Calculated properties

rev-vdW-DF2 predicts that solid La2(OtBu)2(C5H5)4 (molecular crystal, space group P21/c, 2 formula units per primitive cell, hypothetical packing copied from the Er analogue) has a mean La-O bond length of 2.398 Å, a mean La-C bond length of 2.846 Å, a mean bridged La-La distance of 3.777 Å, a shortest intermolecular C-H contact of 2.67 Å, a shortest intermolecular C-C contact of 3.30 Å and a shortest intermolecular H-H contact of 2.25 Å.